Simulation summary

PBEsol ΔSCF on r2SCAN+rVV10 geometries gives a surface Mo atom (bonded to 10 Mo, and to N of the adsorbate; 0.2 Å above the adsorbate-free surface's top heavy atom) beside intact adsorbed Mo(NMe2)4 on uncovered (110) face of molybdenum (adsorbed at an areal density of 0.89/nm²) (remark: its lab check passed, but had no case like this; partly dissociated, with a bond stretched by over 18%) a core-level Mo 3d5/2 binding energy (from the Fermi level, calibrated to one measured line) of 227.92 eV and a core-level Mo 3d5/2 binding-energy shift (relative to the substrate's own line) of 0.02 eV.